{"formula": "AlB2", "sg": "P6/mmm", "case": "Co substituting for Al, 1 in 18", "xc": "LDA", "DOS spin polarization near E_F [%]": -9.98, "maximum local spin moment [μ_B]": 1.018}
{"formula": "Ni3Cu2Al", "sg": "P-3m1", "xc": "PBEsol", "formation enthalpy [eV per atom]": -0.26}
{"formula": "Rb2CdSnCl6", "sg": "R-3", "case": "Ca_Rb, 1 in 8", "xc": "r²SCAN+D3(BJ)", "remark": "doubtful", "ΔE_sub [eV]": 0.02}
{"formula": "Ca3GeN3", "sg": "R-3", "xc": "PET-OMAD-S (machine-learned potential)", "Hill shear modulus [GPa]": 75.86, "polycrystalline Young's modulus (Hill) [GPa]": 178.4, "elastic modulus C11 [GPa]": 162.6, "elastic modulus C12 [GPa]": 41.01, "elastic modulus C13 [GPa]": 54.96, "elastic modulus C33 [GPa]": 207.7}
{"formula": "Sc4AgZn2In", "sg": "R-3m", "case": "Hg_Zn, 1 in 8", "xc": "LDA", "density of states within about 0.4 eV of the Fermi energy [states/eV per atom]": 0.922}
{"formula": "ZrS2I2", "sg": "C2/m", "case": "sheet, 2 layers", "xc": "HSE06+D3", "cleavage energy [J/m^2]": 0.14}
{"formula": "SrPt3", "sg": "R-3m", "case": "neutral V_Pt (site 2 of 3), 36-atom cell, Sr-rich", "xc": "r²SCAN", "formation enthalpy [eV]": -0.44}
{"formula": "Ag4Te11SI4", "sg": "P1", "case": "middle pair", "xc": "PET-OMat-S (machine-learned potential)", "pair interaction energy E_int (negative values indicate attraction) [eV]": -0.029}
{"formula": "Sr3In4Ga2(010) slab", "sg": "C2/m", "case": "9.7 Å film", "xc": "SG4", "work function Φ [eV]": 3.45}
{"formula": "skutterudite YRu4P12", "case": "Cl_P, 1 in 24", "xc": "PBEsol", "ΔE_sub [eV]": 0.67}
{"formula": "SrScAs", "sg": "P4/nmm", "xc": "r²SCAN", "mean atomic volume [Å^3/atom]": 29.8}
{"formula": "SnGeSi10", "sg": "P3m1", "case": "C_Si (site 9 of 10), 1 in 40", "xc": "SevenNet-l3i5 (machine-learned potential)", "ΔE_sub [eV]": 1.82}
{"formula": "Ba2AuO2I(11-20) slab", "sg": "R-3m", "case": "4.3 Å film", "xc": "HSE06", "CBM depth below vacuum [eV]": 1.12}
{"formula": "K2Ti2O5", "sg": "C2/m", "xc": "RS-DDH", "calculated largest eigenvalue gap in the neighborhood of the Fermi level [eV]": 6.214, "calculated electronic gap between occupied and empty levels [eV]": 6.214}
{"formula": "GdTiO3", "sg": "Pnma", "case": "(100) surface, 11.2 Å film", "xc": "r²SCAN", "remark": "doubtful", "work function Φ [eV]": 3.16}
{"formula": "Hf2ZrTiPd4Ge8", "sg": "I4mm", "xc": "r²SCAN", "formation enthalpy [eV per atom]": -0.52}